First-principles data

barium lanthanum nickel oxide BaLaNiO4 (#107) by r2SCAN+U -> resistivity times mean free path along worst axis 497 ×10⁻¹⁶ Ω m², spin polarisation of current 100 %
intermetallic Cu3Sn (#194) by DFT (r2SCAN) -> resistivity times mean free path along worst axis 10.7 ×10⁻¹⁶ Ω m²
intermetallic LaRuIr2Al4 (#166) by DFT (r2SCAN) -> resistivity times mean free path along worst axis 43.2 ×10⁻¹⁶ Ω m²
intermetallic Ta5CrFe4 (#123) by DFT (r2SCAN) -> resistivity times mean free path along worst axis 21.7 ×10⁻¹⁶ Ω m², spin polarisation of current 34 %
ordered Zr1.5Ti0.5Cu (#99) by DFT (r2SCAN) -> resistivity times mean free path along worst axis 33.6 ×10⁻¹⁶ Ω m²
Co2SbTe2 (#194) by r2SCAN+rVV10 -> resistivity times mean free path along worst axis 42.6 ×10⁻¹⁶ Ω m²
ordered BaMg1.5Zn0.5 (#166) by DFT (r2SCAN) -> resistivity times mean free path along worst axis 18.2 ×10⁻¹⁶ Ω m², spin polarisation of current 7 %
ScTiAs2 (R-3m) by DFT (r2SCAN) -> resistivity times mean free path along worst axis 20.5 ×10⁻¹⁶ Ω m², spin polarisation of current -23 %
Y8CS3 (#166) by r2SCAN+rVV10 -> resistivity times mean free path along worst axis 138 ×10⁻¹⁶ Ω m²
hafnium niobium tin carbide Hf3NbSn2C2 (#156) by DFT (r2SCAN) -> resistivity times mean free path along worst axis 32.7 ×10⁻¹⁶ Ω m²
Mn5Sn (Cmmm) by DFT (r2SCAN) -> resistivity times mean free path along worst axis 25.6 ×10⁻¹⁶ Ω m²
calcium silver germanide CaAg2Ge (#8) by DFT (r2SCAN) -> resistivity times mean free path along worst axis 39.4 ×10⁻¹⁶ Ω m²
potassium barium indium arsenide K2BaInAs2 (#26) by r2SCAN+rVV10 -> resistivity times mean free path along worst axis 869 ×10⁻¹⁶ Ω m²
Ni8GeSi7 (P-1) by DFT (r2SCAN) -> resistivity times mean free path along worst axis 16.4 ×10⁻¹⁶ Ω m²
vanadium ruthenium silicide V2Ru3Si (#65) by DFT (r2SCAN) -> resistivity times mean free path along worst axis 29.1 ×10⁻¹⁶ Ω m², spin polarisation of current 30 %
Hf4NiPt3 (Pm) by DFT (r2SCAN) -> resistivity times mean free path along worst axis 20.5 ×10⁻¹⁶ Ω m²
intermetallic Sc2Cu2Sn (#127) by DFT (r2SCAN) -> resistivity times mean free path along worst axis 46.3 ×10⁻¹⁶ Ω m²
intermetallic Hf3Pd2Zn7 (#166) by DFT (r2SCAN) -> resistivity times mean free path along worst axis 15.2 ×10⁻¹⁶ Ω m², spin polarisation of current -5 %
La6AsSe5 (#12) by r2SCAN+rVV10 -> resistivity times mean free path along worst axis 16.5 ×10⁻¹⁶ Ω m²
francium ytterbium telluride FrYbTe2 (#166) by r2SCAN+rVV10 -> resistivity times mean free path along worst axis 421 ×10⁻¹⁶ Ω m²
intermetallic La6RuIr2Pt (#146) by DFT (r2SCAN) -> resistivity times mean free path along worst axis 36.7 ×10⁻¹⁶ Ω m²
ScNi8In3 (P3m1) by DFT (r2SCAN) -> resistivity times mean free path along worst axis 16.5 ×10⁻¹⁶ Ω m², spin polarisation of current 39 %
intermetallic BaPt3In2 (#191) by DFT (r2SCAN) -> resistivity times mean free path along worst axis 36.5 ×10⁻¹⁶ Ω m²
Zr5ZnSb2 (I4/mcm) by DFT (r2SCAN) -> resistivity times mean free path along worst axis 36.5 ×10⁻¹⁶ Ω m²